{"formula": "amorphous In-Zn oxide (In:Zn = 1:1)", "case": "O atom (neighbours Zn at 2.04 Å (which has 4 O), In at 2.15 Å (6 O), In at 2.18 Å (6 O), In at 2.41 Å (6 O)), defect-free, quenched sample 4", "xc": "HSE06 ΔSCF on r2SCAN geometries", "remark": "not checked against measurements; a learned potential made the glass", "O 1s core-level shift (CLS) from the mean O binding energy in the pristine film [eV]": -0.35}
{"formula": "amorphous Al2O3 with 7.2 OH groups/nm²", "case": "O atom (in CO2; bonded to C, and to Al of the surface) of reacted CO2 (turned into CHO3 (with OH from the slab, on Al)), θ = 0.90 nm⁻²", "xc": "r2SCAN ΔSCF on r2SCAN+rVV10 geometries", "remark": "not checked against measurements; one small patch, and a learned potential made the glass; the surface is metastable, as it has a lower form; other products may be lower", "O 1s core-level shift (CLS) from the line of O bound to C in gas-phase CO2 [eV]": -3.72, "initial-state O 1s chemical shift referenced to C-bonded O in the free CO2 molecule [eV]": -1.89, "core-hole screening part of the O 1s CLS relative to O bonded to C in an isolated CO2 molecule [eV]": -1.83}
{"formula": "a-Al2O3/a-SiO2 stack", "case": "O atom (bonded to 1 H at 0.97 Å, 1 Si at 1.74 Å and 1 Al at 1.82 Å; bonded to the added H; 1.2 Å into the amorphous SiO2 from the interface) at interstitial H (charge +1; 1.9 Å into the amorphous SiO2 from the interface) in a stack", "xc": "PBEsol ΔSCF on HSE06 geometries", "remark": "atoms' shifts narrowly missed their lab check; one small model of the interface; includes this model's interface dipole", "O 1s chemical shift from the average binding energy in the bulk-like region of the amorphous Al2O3 in the absence of the defect [eV]": 3.83, "ΔE_init(O 1s) relative to the mean binding energy inside defect-free a-Al2O3 [eV]": 3.05, "final-state contribution to the O 1s core-level shift relative to the mean line inside defect-free amorphous Al2O3 [eV]": 0.78}
{"formula": "a-InGaZnO (In:Ga:Zn = 2:1:1)", "case": "O atom (neighbours Ga at 1.84 Å (which has 4 O), In at 2.15 Å (5 O), In at 2.16 Å (6 O); 3.11 Å from the defect) at an O vacancy holding one H (charge -1; as H on metal; the missing O was bonded to 2 In and 1 Ga; nearest metals Ga at 1.5 Å, In at 1.7 Å, In at 2.3 Å, Ga at 3.8 Å and In at 3.9 Å)", "xc": "r2SCAN ΔSCF", "remark": "not checked against measurements; a learned potential made the glass; metals trap two of the electrons, and in HSE06 such forms are almost never as stable as charge +1; without the cell's charged background, about 0.2 eV higher per unit of positive charge", "O 1s core-level shift (CLS) from the mean O binding energy in the pristine film [eV]": -0.23}
{"formula": "low-density amorphous InGaZnO4 (5.24 g/cm³)", "case": "O atom (of a hydroxyl; neighbours Zn at 1.95 Å (which has 4 O), Zn at 2.07 Å (4 O), In at 2.35 Å (6 O); H at 0.969 Å; 0.97 Å from the defect) at interstitial H (charge +1; as a hydroxyl; nearest metals Zn at 2.4 Å, Zn at 2.5 Å, In at 2.7 Å, Ga at 3.5 Å and In at 3.6 Å)", "xc": "r2SCAN ΔSCF", "remark": "a learned potential made the glass; without the cell's charged background, about 0.2 eV higher per unit of positive charge", "O 1s core-level shift (CLS) from the mean O binding energy in the pristine film [eV]": 2.05}
{"formula": "model structure 3 for the SiO2-on-Si(001) system", "case": "O atom (bonded to 2 Si at 1.62 to 1.64 Å with an angle of 132°; 3.4 Å from the defect's centre; 1.6 Å into the Si from the interface) at a Si dangling bond (backed by three Si, a model of the Pb1 centre) (charge 0; spin moment 1 μB; 1.1 Å into the Si from the interface) in a stack", "xc": "PBEsol ΔSCF on HSE06 geometries", "remark": "atoms' shifts narrowly missed their lab check; one small model of the interface; the mean of any spin-split line", "O 1s BE shift vs. the same atom without the defect [eV]": -0.07}
{"formula": "alpha-quartz SiO2", "sg": "P3221", "case": "S on O's site next to interstitial H, charge +1, atom: O with 2 Si at 1.59 to 1.64 Å, 2.9 Å from the defect", "xc": "HSE06 ΔSCF on r2SCAN geometries", "remark": "such values missed their lab check", "O 1s core-level binding energy shift from the defect-free crystal [eV]": 1.11}
{"formula": "Mo(110) slab with a p(2×1) array of O adatoms in threefold-coordinated hollows (½ monolayer)", "case": "O atom (in C2F3O2; bonded to C) of reacted CF3COOH (split into C2F3O2 (on Mo) and H (on Mo)), θ = 0.89 nm⁻²", "xc": "PBEsol ΔSCF on r2SCAN+rVV10 geometries", "remark": "not checked against measurements; other products may be lower", "O 1s core-level shift (CLS) from O bound to C in gas-phase CF3COOH after conversion to the vacuum scale by adding the adsorbate-free surface's work function [eV]": -2.99}
{"formula": "Ru(0001) slab with H adatoms in threefold fcc sites at full monolayer coverage", "case": "O atom (bonded to 3 Ru of the surface) of adsorbed atomic O, θ = 0.99 nm⁻²", "xc": "RPBE ΔSCF on r2SCAN+rVV10 geometries", "remark": "not checked against measurements; at best metastable, as a reacted form is lower; a bond of the surface opens", "O 1s binding energy shift relative to O bonded to 2 H in gas-phase H2O, with the work function of the adsorbate-free surface added [eV]": -4.97}
{"formula": "Ge", "case": "oxygen-oxygen pair (O_i–O_i), at the measured lattice, charge 0, atom: O with 2 Ge at 1.79 to 1.81 Å, part of the defect", "xc": "HSE06 ΔSCF on r2SCAN geometries", "remark": "such values missed their lab check; one k-point can split like atoms by about 0.3 eV", "O 1s core-level binding energy shift relative to interstitial O in charge state 0 [eV]": 0.25}
{"formula": "Al2O3-on-Al0.25Ga0.75N heterostructure with (0001) substrate orientation", "case": "O atom (bonded to 3 Al at 1.78 to 2.00 Å; 6.4 Å from the defect's centre; 5.0 Å into the amorphous Al2O3 from the interface at the Ga face (0001) of Al0.25Ga0.75N) at an O vacancy (charge 0; 3.2 Å into the amorphous Al2O3 from the interface at the N face (000-1) of Al0.25Ga0.75N) in a stack", "xc": "PBEsol ΔSCF on HSE06 geometries", "remark": "atoms' shifts narrowly missed their lab check; one small model of the interface; the glass has partly ordered", "O 1s chemical shift from the average binding energy in the bulk-like region of the amorphous Al2O3 in the absence of the defect [eV]": -0.32, "ΔE_init(O 1s) relative to the mean binding energy inside defect-free a-Al2O3 [eV]": -0.32, "final-state contribution to the O 1s core-level shift relative to the mean line inside defect-free amorphous Al2O3 [eV]": 0.00}
{"formula": "a-InGaZnO (In:Ga:Zn = 1:4:1)", "case": "O atom (of those within 4 Å) whose 1s level changes most at an O vacancy holding one H (charge +1)", "xc": "LAK ΔSCF on r2SCAN geometries", "remark": "not checked against measurements; a learned potential made the glass; without the cell's charged background, about 0.2 eV higher per unit of positive charge; some sites include a lasting rearrangement of the glass", "ΔEB(O 1s) relative to the O average in the defect-free film (mean of 6 sites) [eV]": 0.41, "O 1s BE shift vs. the defect-free film's O mean (lowest of 6 sites) [eV]": -0.28, "XPS binding-energy shift of O 1s from the oxygen average in the defect-free film (highest value among 6 sites) [eV]": 1.00}